WC gives MgMoSe4 (space group P2/c) a formation energy of -0.49 eV per atom.